Calculated properties

We ran DFT (r2SCAN) on Li$_{2}$MnOSe (space group No. 139) and found that its ρ is 4.15 g/cm^3, its signed distance to the hull of all other phases (positive above) is -2 meV atom⁻¹ and its E$_{coh}$ is 3.97 eV/atom. We ran DFT (r2SCAN) on SrLa3InAl7 (space group R3m) and found that its ρ is 4.82 g/cm^3, its signed distance to the hull of all other phases (positive above) is 40 meV atom⁻¹, its E$_{coh}$ is 3.91 eV/atom and its electronic density of states at the Fermi level N(E$_{F}$) is 0.66 per eV per atom. When RhPdAs (space group Pnma) is calculated with DFT (r2SCAN), the ρ is 10.46 g/cm^3, the signed distance to the hull of all other phases (positive above) is -33 meV atom⁻¹, the E$_{coh}$ is 4.63 eV/atom and the electronic density of states at the Fermi level N(E$_{F}$) is 0.19 per eV per atom. We ran r2SCAN+U on Ca2Co2O5 (space group Ima2) and found that its ρ is 4.32 g/cm^3, its signed distance to the hull of all other phases (positive above) is 71 meV atom⁻¹ and its electronic density of states at the Fermi level N(E$_{F}$) is 0.09 per eV per atom. When Li$_{2}$Sm$_{2}$CS$_{2}$ (space group No. 166) is calculated with DFT-PBE, the ρ is 5.06 g/cm^3 and the signed distance to the hull of all other phases (positive above) is -11 meV atom⁻¹. When antiperovskite Ti$_{3}$InN is calculated with DFT (r2SCAN), the ρ is 6.13 g/cm^3, the signed distance to the hull of all other phases (positive above) is 8 meV atom⁻¹, the E$_{coh}$ is 5.22 eV/atom and the electronic density of states at the Fermi level N(E$_{F}$) is 0.43 per eV per atom. In experiments on it, the density is 6.15 g/cm³ (cubic, X-ray density). When Sr$_{3}$NiRu$_{2}$O$_{9}$ (space group No. 15) is calculated with DFT (r2SCAN), the ρ is 6.14 g/cm^3, the signed distance to the hull of all other phases (positive above) is -49 meV atom⁻¹ and the E$_{coh}$ is 5.30 eV/atom. When TlPd$_{2}$Se$_{3}$ (space group No. 164) is calculated with DFT-PBE, the ρ is 7.34 g/cm^3, the signed distance to the hull of all other phases (positive above) is -58 meV atom⁻¹ and the E$_{coh}$ is 3.28 eV/atom. We ran DFT-PBE on BaI2O6 (space group C2/c) and found that its ρ is 4.54 g/cm^3, its signed distance to the hull of all other phases (positive above) is 26 meV atom⁻¹ and its E$_{coh}$ is 3.61 eV/atom. In the lab, it shows a density of 5.23 g/cm³ (293 K). We ran DFT (r2SCAN) on K2CoMnO4 (space group C2221) and found that its ρ is 3.41 g/cm^3, its signed distance to the hull of all other phases (positive above) is 61 meV atom⁻¹, its E$_{coh}$ is 4.32 eV/atom and its electronic density of states at the Fermi level N(E$_{F}$) is 0.10 per eV per atom. We ran DFT (r2SCAN) on the radium iron molybdenum oxide Ra₂FeMoO₆ (space group I4/mmm) and found that its ρ is 8.43 g/cm^3, its E$_{coh}$ is 5.49 eV/atom and its electronic density of states at the Fermi level N(E$_{F}$) is 0.21 per eV per atom. We ran r2SCAN+U on Mn$_{2}$WF$_{7}$ (space group No. 5) and found that its ρ is 5.10 g/cm^3. When Ni$_{9}$H (space group No. 119) is calculated with DFT (r2SCAN), the ρ is 8.98 g/cm^3, the signed distance to the hull of all other phases (positive above) is 45 meV atom⁻¹, the E$_{coh}$ is 4.38 eV/atom and the electronic density of states at the Fermi level N(E$_{F}$) is 1.26 per eV per atom. We ran DFT (r2SCAN) on SmIn6Sb (space group Cmcm) and found that its ρ is 7.31 g/cm^3 and its electronic density of states at the Fermi level N(E$_{F}$) is 0.44 per eV per atom. When MgZr(BO$_{3}$)$_{2}$ (space group No. 148) is calculated with DFT-PBE, the ρ is 3.80 g/cm^3 and the E$_{coh}$ is 6.68 eV/atom. When manganese fluosilicate (space group No. 148) is calculated with r2SCAN+rVV10, the ρ is 3.60 g/cm^3, the signed distance to the hull of all other phases (positive above) is -64 meV atom⁻¹ and the E$_{coh}$ is 4.98 eV/atom. When RaLu$_{2}$Se$_{2}$Br$_{4}$ (space group No. 11) is calculated with r2SCAN+rVV10, the ρ is 5.99 g/cm^3, the signed distance to the hull of all other phases (positive above) is 88 meV atom⁻¹ and the E$_{coh}$ is 4.60 eV/atom. We ran DFT-PBE on tungsten pentaboride (space group No. 187) and found that its ρ is 7.94 g/cm^3, its signed distance to the hull of all other phases (positive above) is 19 meV atom⁻¹, its E$_{coh}$ is 6.79 eV/atom and its electronic density of states at the Fermi level N(E$_{F}$) is 0.18 per eV per atom. We ran r2SCAN+rVV10 on Cd(OH)Cl (space group P63mc) and found that its ρ is 4.65 g/cm^3, its signed distance to the hull of all other phases (positive above) is -36 meV atom⁻¹ and its E$_{coh}$ is 3.29 eV/atom. When CsKV$_{2}$F$_{6}$ (space group No. 194) is calculated with r2SCAN+U, the ρ is 4.06 g/cm^3. We ran r2SCANh on Be$_{3}$B$_{14}$ (space group No. 1) and found that its ρ is 2.44 g/cm^3. When MnPtF$_{6}$ (space group No. 148) is calculated with r2SCAN+U, the ρ is 5.71 g/cm^3. In the lab, MnPtF6 (R-3) shows a density of 5.64 g/cm³ (LiSbF6 type, powder). When Hf$_{3}$Pt$_{3}$Si$_{2}$ (space group No. 63) is calculated with DFT-PBE, the ρ is 13.96 g/cm^3, the signed distance to the hull of all other phases (positive above) is 127 meV atom⁻¹, the E$_{coh}$ is 6.59 eV/atom and the electronic density of states at the Fermi level N(E$_{F}$) is 0.39 per eV per atom. When NiFe$_{2}$TcO$_{6}$ (space group No. 155) is calculated with r2SCAN+U, the ρ is 5.86 g/cm^3 and the signed distance to the hull of all other phases (positive above) is 40 meV atom⁻¹.